PBEsol+DMFT gives the neutral Ni vacancy (V_Ni) in orthorhombic NiPS in Pca2₁ (24-atom cell) a largest long-lived d-shell local moment in the paramagnetic state of 0.133 Bohr magnetons and an instantaneous d-shell moment (maximum over sites) of 1.069 Bohr magnetons.

HSE gives the neutral Y vacancy (V_Y) in cubic Pd₇Y in Fm3̄m (32-atom cell) (remark: doubtful) an electronic density of states near the Fermi level (within about 0.4 eV) of 0.794 states/eV per atom.

r²SCAN predicts that Hf substituting for Sc in Sc2Pt3Al in R-3m (25% Hf) has an a-axis length of 5.379 Å, a length of lattice vector c of 12.12 Å, a mean dopant–neighbour distance over the 16 closest atoms of 3.107 Å and a lattice volume change on a per-atom basis of -0.092 %.

GGA-PBEsol predicts that the (010) face of orthorhombic CdPb₃SeTe₃ in Amm2 (8.8 Å film) has an electron affinity χ of 3.81 eV.

PET-OMAD-S (machine-learned potential) gives In-site Ge (Ge_In) (site 1 of 2) in rhombohedral In₃Te₄ in R3̄m (1 in 12) (remark: doubtful: it includes the strain energy of another functional's geometry) a substitutional energy of 0.52 eV.

r²SCAN predicts that monoclinic Cu₂RuNi₂Ir in C2/m has an electronic density of states near the Fermi level (within about 0.4 eV) of 1.002 states/eV per atom.

HSE12s predicts that the (100) surface of BaCa in P4/nmm (14.0 Å film) has a calculated band gap of 0.00 eV.

GGA-PBEsol predicts that Ag-site W (W_Ag) in orthorhombic AgCNS (12.5% W) (remark: doubtful) has a total magnetization of the cell of 1 Bohr magnetons and a maximum site-projected spin moment of 0.251 Bohr magnetons.

r²SCAN+SOC gives the (100) face of orthorhombic Zn₄Sr₂Ba in Immm (11.0 Å film) a calculated band gap of 0.00 eV.

r²SCAN+D3(BJ) predicts that the (010) face of orthorhombic ZnBeSe₂ in Pmc2₁ (19.8 Å film) has an ionisation energy of 5.86 eV.

GGA-PBEsol predicts that Zn-site Al (Al_Zn) in cubic Zn₄ScCa in F4̄3m (1 in 16) has an electronic density of states near the Fermi level (within about 0.4 eV) of 0.565 states/eV per atom.

MS-B86bl gives monoclinic Zr₃Ba₂O₈ in C2/m a calculated widest band gap in the vicinity of the Fermi level of 4.229 eV and a calculated HOMO-LUMO gap of 4.229 eV.